At the optB88-vdW on rev-vdW-DF2 geometries level, an ordered monolayer of the thiol C12H10S (R-SH → RS* + ½ H2, R = biphenyl-4-yl) on bare (100)-oriented copper surface (grafting density 5.26 molecules/nm², 2 per simulation cell) (remark: this kind of calculation missed its lab check; without the metal adatoms that real thiolates bind; such changes were mostly too negative; noisy by about 0.05 eV) shows a ΔΦ of -1.52 eV.

According to rev-vdW-DF2, an ordered monolayer of the thiol C11H24S (R-SH → RS* + ½ H2, R = undecyl) on bare (0001)-oriented cobalt surface (grafting density 4.76 molecules/nm², 1 per simulation cell) (remark: this kind of calculation missed its lab check; such changes were mostly too negative) has a ΔΦ of -1.83 eV.

At the r2SCAN+rVV10 on rev-vdW-DF2 geometries level, an ordered monolayer of the thiol C2H6S (R-SH → RS* + H*, R = ethyl, H* on a surface anion) on bare monoclinic HfO2(001) (3.79 molecules per nm², 1 per cell) (remark: this kind of calculation missed its lab check; such changes were mostly too negative) shows a coating-induced vacuum level shift without band bending of -1.20 eV.

According to optB88-vdW on rev-vdW-DF2 geometries, an ordered monolayer of the amine C18H39N (R-NH2 → RNH2*, R = octadecyl) on clean α-Al2O3(0001) surface (grafting density 5.11 molecules/nm², 1 per simulation cell) (remark: this kind of calculation missed its lab check; such changes were mostly too negative) has a coating-induced vacuum level shift without band bending of -3.65 eV.